DFT results

Crystal; Space group; Theory; Result
Cs₄PoS; #123; r2SCAN shifted to the HSE06 gap + SOC; "ordinary refractive index at 589 nm 2.15; refractive index n in the crystallographic c direction at λ = 589 nm 2.24"
GeO₆SnTi; #163; r2SCAN; "unsigned quadrupole coupling constant (QCC) of O 5.30 MHz; O NQR frequency ν_NQR (highest line) 1.43 MHz"
CuPd₂Rh; #123; r2SCAN; "EFG tensor eigenvalue Vzz for Rh -3.29 ×10²¹ V/m²; ηQ(Rh) 0.00; EFG tensor eigenvalue Vzz for Pd 1.50 ×10²¹ V/m²; ηQ(Pd) 0.00; unsigned quadrupole coupling constant (QCC) of Pd 23.9 MHz; Pd NQR frequency ν_NQR (highest line) 7.17 MHz"
Cl₅Cs₃Fe; #140; r2SCAN+U+rVV10 shifted to the HSE06 gap; "long-wavelength index of refraction 1.66; high-frequency dielectric constant ε∞ 2.76; refractive index at a wavelength of 589 nm 1.68; birefringence Δn at long wavelengths 0.005; birefringence (λ = 589 nm) 0.006; Abbe no. 42"